DFT results

1. SiC in F-43m, in compression along [110], other stresses relaxed: r2SCAN (remark: on a k-mesh that may miss the band edges) calculated energy gap E<sub>g</sub> when compressively strained by 0% 1.72 eV, calculated energy gap E<sub>g</sub> when compressively strained by 0.8% 1.64 eV, calculated energy gap E<sub>g</sub> when compressively strained by 2% 1.51 eV, calculated energy gap E<sub>g</sub> when compressively strained by 4% 1.27 eV, calculated energy gap E<sub>g</sub> when compressively strained by 6% 0.99 eV, calculated energy gap E<sub>g</sub> when compressively strained by 8% 0.68 eV
2. Ge (germanium) in Fd-3m, ordered alloy with magnesium at a site fraction x = 1/16 on the germanium sublattice, neutral Ge15Mg cell of symmetry F-43m, in tension along [111], other stresses relaxed: r2SCAN (remark: on a coarse k-mesh that may miss the band edges) HOMO–LUMO gap at the maximum r2SCAN stress (zero if the dopant introduces carriers) 0.00 eV